Simulation summary

When a rhombohedral Y$_{2}$Fe$_{9}$Al$_{8}$(0001) slab (space group R-3m, no. 166) is calculated with RPBE, the adsorption energy of N by RPBE is -1.21 eV. When a trigonal Li$_{24}$BeZn$_{7}$P$_{4}$(0001) slab (space group P3m1, no. 156) is calculated with RPBE, the adsorption energy of N by RPBE is -1.38 eV.